compound & symmetry & theory & remark & result \\
\hline
Sc$_2$S$_2$Se & R$\bar{3}$m & rVV10 & - & m$_h$* (harmonic average over directions) 0.386 mₑ; polycrystalline shear modulus in the Voigt-Reuss-Hill approximation 20.30 GPa; VRH-averaged elastic modulus E 52.11 GPa; second-order elastic constant C$_{11}$ 109.9 GPa; second-order elastic constant C$_{12}$ 31.60 GPa \\
Cd2Pb2SeTe3 & R3m & DFT-PBEsol & - & m$_h$* (harmonic average over directions) 0.630 mₑ \\
pseudobrookite Sc$_2$TiO$_5$ & - & DFT-PBEsol & - & m$_h$* (harmonic average over directions) 1.379 mₑ; polycrystalline shear modulus in the Voigt-Reuss-Hill approximation 66.33 GPa; VRH-averaged elastic modulus E 176.4 GPa; ν$_H$ 0.330; longitudinal sound speed in the polycrystalline material 8.445 km/s \\
Ca5TeSe4 & Immm & LMBJ & - & m$_h$* (harmonic average over directions) 0.533 mₑ \\
Al$_2$BPAs$_2$ & P3m1 & HLE16 & - & m$_h$* (harmonic average over directions) 0.283 mₑ \\
KNaCu$_2$Br$_4$ & I222 & vdW-DF3-opt2 & - & m$_h$* (harmonic average over directions) 1.068 mₑ \\
KMgCuSe$_2$ & P2/c & HLE16 & - & m$_h$* (harmonic average over directions) 1.624 mₑ \\
Pb$_3$CdTe$_4$ & C2/m & mBJ & - & m$_h$* (harmonic average over directions) 0.186 mₑ \\
Na$_2$GaAlO$_4$ & I$\bar{4}$ & DFT-PBEsol & doubtful & m$_h$* (harmonic average over directions) 2.881 mₑ \\
SrS2O6 & R3 & r2SCAN+D3(BJ) & doubtful & m$_h$* (harmonic average over directions) 2.083 mₑ \\
Ba$_2$MgCl$_6$ & P$\bar{6}$2m & DFT-PBEsol & - & m$_h$* (harmonic average over directions) 1.193 mₑ; polycrystalline shear modulus in the Voigt-Reuss-Hill approximation 11.89 GPa; VRH-averaged elastic modulus E 32.63 GPa; second-order elastic constant C$_{11}$ 64.49 GPa; second-order elastic constant C$_{12}$ 33.02 GPa \\
La$_2$Al$_2$TeSe$_3$ & Pm & DFT-r2SCAN & - & m$_h$* (harmonic average over directions) 0.326 mₑ \\
BeZnTeS & Pm & DFT (LDA) & doubtful & m$_h$* (harmonic average over directions) 0.481 mₑ \\
RbCuS & I4/mmm & DFT-r2SCAN & - & m$_h$* (harmonic average over directions) 1.593 mₑ \\
SrCaYAgSe$_4$ & P2/m & r2SCAN+D3(BJ)-ATM & - & m$_h$* (harmonic average over directions) 0.582 mₑ; highest Gamma-point phonon wavenumber of the calculated cell 233.3 cm^-1 \\
MgZn$_2$S$_2$Te & P3m1 & TASK & - & m$_h$* (harmonic average over directions) 0.348 mₑ \\
Ba$_2$HfSe$_4$ & I4/mmm & DFT-PBEsol & - & m$_h$* (harmonic average over directions) 0.690 mₑ; polycrystalline shear modulus in the Voigt-Reuss-Hill approximation 25.71 GPa; VRH-averaged elastic modulus E 66.53 GPa; second-order elastic constant C$_{11}$ 113.8 GPa; second-order elastic constant C$_{12}$ 21.92 GPa \\
Al$_5$As$_2$Sb$_3$ & I$\bar{4}$m2 & MS0 & - & m$_h$* (harmonic average over directions) 0.240 mₑ \\
KSrCO3F & P-6m2 & MS2 & doubtful & m$_h$* (harmonic average over directions) 1.995 mₑ \\
Cs$_2$MgPbSe$_2$S$_2$ & C2 & DFT-r2SCAN & - & m$_h$* (harmonic average over directions) 0.823 mₑ; highest Gamma-point phonon wavenumber of the calculated cell 311.4 cm^-1; formation energy referenced to the I$\bar{4}$2m phases of Cs$_2$MgPbSe$_4$ and Cs$_2$MgPbS$_4$ 4.040 meV atom⁻¹ \\
CsYIn$_2$I$_6$ & R3 & r2SCAN+SOC & - & m$_h$* (harmonic average over directions) 0.680 mₑ \\
In2SnTeO8 & Cmmm & SCAN+rVV10 & - & m$_h$* (harmonic average over directions) 1.532 mₑ \\
Hf$_2$TaIrO$_8$ & Cmm2 & DFT-PBEsol & - & m$_h$* (harmonic average over directions) 1.605 mₑ; polycrystalline shear modulus in the Voigt-Reuss-Hill approximation 81.62 GPa; VRH-averaged elastic modulus E 220.6 GPa; ν$_H$ 0.351; longitudinal sound speed in the polycrystalline material 5.958 km/s \\
YInSe2 & R3m & DFT-r2SCAN & - & m$_h$* (harmonic average over directions) 0.255 mₑ \\
Ga7AlSe8 & P3m1 & r2SCAN+D3(BJ) & - & m$_h$* (harmonic average over directions) 0.372 mₑ \\
In$_2$SnTe$_5$ & P1 & DFT-PBEsol & doubtful: the gap is so narrow that the bands may be inverted & m$_h$* (harmonic average over directions) 0.263 mₑ \\
CsAlSe$_2$ & Ama2 & EV93 & doubtful & m$_h$* (harmonic average over directions) 2.453 mₑ \\
Cd$_3$Mg$_3$S$_2$Se$_4$ & P3m1 & DFT-PBEsol & - & m$_h$* (harmonic average over directions) 0.438 mₑ; polycrystalline shear modulus in the Voigt-Reuss-Hill approximation 15.35 GPa; VRH-averaged elastic modulus E 41.94 GPa; second-order elastic constant C$_{11}$ 74.48 GPa; second-order elastic constant C$_{12}$ 44.57 GPa \\
TiSiO4 & I-4m2 & DFT-r2SCAN & doubtful & m$_h$* (harmonic average over directions) 3.558 mₑ \\
Li$_2$CdCl$_2$Br$_2$ & Cmmm & DFT-HSE06 & doubtful & m$_h$* (harmonic average over directions) 0.766 mₑ \\
RbIrS2 & R3m & MVS & - & m$_h$* (harmonic average over directions) 1.127 mₑ \\
Ca$_3$AlGaAs$_4$ & C2 & DFT-r2SCAN & - & m$_h$* (harmonic average over directions) 0.268 mₑ; highest Gamma-point phonon wavenumber of the calculated cell 345.1 cm^-1; formation energy referenced to the C2/c phases of Ca$_3$Al$_2$As$_4$ and Ca$_3$Ga$_2$As$_4$ 0.412 meV atom⁻¹ \\